When InGa2AlO6 (Cm, No. 8) is calculated with r²SCAN+D4 (remark: doubtful: the cell and its end members may not have kept one structure), the energy of mixing ΔE_mix (reference states: Ga3AlO6 and In3AlO6, both in space group Cm) is -9.452 meV per atom.